Computed values

surface reaction C2H5_ads → CH3_ads + CH2_ads at the Al/Co-terminated (110) surface of CoAl | harmonic transition-state theory on optB88-vdW//rev-vdW-DF2 (remark: the same calculation in rev-vdW-DF2 missed its lab check on barriers) | log10 k_fwd (s⁻¹) at 200 °C 1.1 | log10 k_fwd (s⁻¹) at 300 °C 3.2 | log10 k_fwd (s⁻¹) at 400 °C 4.6 | log10 of the reverse rate constant in s⁻¹ at 300 °C, per site at unit coverages 2.8
GaN (wurtzite), Sr content 16.7% and Ge content 16.7% of cation sites, stress-free, one quasi-random Ga32Sr8Ge8N48 cell | PBEsol (remark: not checked against measurements; linear only in small fields; linear only in small strains; functionals disagree widely) | electromechanical coupling coefficient k_t² 0.1 %